Computed values

Task: estimate the PBEsol result for Mg2RuGa3 (space group R-3m).
Answer: electronic DOS in a window of about ±0.2 eV centered on the Fermi energy 0.381 states/eV per atom, G_VRH 61.53 GPa, Hill Young's modulus E_H 153.9 GPa, single-crystal elastic constant C11 159.6 GPa, single-crystal elastic constant C12 57.68 GPa and single-crystal elastic constant C13 67.26 GPa

Task: estimate the EV93 result for tetragonal AuKC2 (space group P42/mmc, tetragonal) (-1.2% equibiaxial strain in (001)).
Answer: calculated energy gap 2.26 eV

Q: What does r²SCAN+D3(BJ)-ATM give for orthorhombic Li2NaSe8S (space group Imm2, orthorhombic) (remark: doubtful: the cell and its end members may not have kept one structure)?
A: The alloy formation enthalpy from the Imm2 parent compounds NaLi2Se9 and NaLi2S9 is 16.28 meV/atom.

Task: estimate the LDA result for orthorhombic MgCa2Te2S (space group Immm, orthorhombic) (remark: doubtful: the cell and its end members may not have kept one structure).
Answer: alloy formation enthalpy from the Immm parent compounds Ca2MgS3 and Ca2MgTe3 45.82 meV/atom

Q: What does HSE06 give for HfTi5N6 (space group P4/mmm)?
A: The volume is 9.8 Å^3/atom.

Task: estimate the LDA (VWN)+SOC result for tetragonal MgNiY2 (space group P4/mmm, tetragonal) (remark: doubtful).
Answer: mean Fermi velocity ⟨v_F⟩ 3.698 10⁵ m/s

Task: estimate the SevenNet-0 (machine-learned potential) result for rhombohedral CaGeIn4S8 (space group R3m, rhombohedral) (remark: without LO-TO splitting).
Answer: highest optical phonon frequency at Γ 331 cm^-1

Task: estimate the r2SCAN result for ZrP (space group R3m).
Answer: in-plane ρλ product 38.98 10⁻¹⁶ Ω m² and ρ_0λ along c 88.68 10⁻¹⁶ Ω m²

Q: What does DSH give for Ga2AlP3 (space group I-4m2) (+0.75% biaxial strain in the (001) plane)?
A: The calculated energy gap is 2.26 eV.

Q: What does PBEsol give for ZrHf2Ru3 (space group P4/mmm)?
A: The electronic DOS in a window of about ±0.2 eV centered on the Fermi energy is 0.253 states/eV per atom, the G_VRH is 96.06 GPa, the Hill Young's modulus E_H is 249.7 GPa, the single-crystal elastic constant C11 is 379.2 GPa, the single-crystal elastic constant C12 is 118.9 GPa and the single-crystal elastic constant C13 is 122.6 GPa.

Task: estimate the vdW-DF3-opt1 result for antifluorite Mg2C (+1.5% equibiaxial strain in (001)).
Answer: lowest Γ-point phonon frequency excluding acoustic modes (imaginary reported as negative) 355.3 cm^-1

Task: estimate the SevenNet-l3i5 (machine-learned potential) result for tetragonal SnInMg6 (space group P4/mmm, tetragonal) (remark: without LO-TO splitting).
Answer: highest optical phonon frequency at Γ 203 cm^-1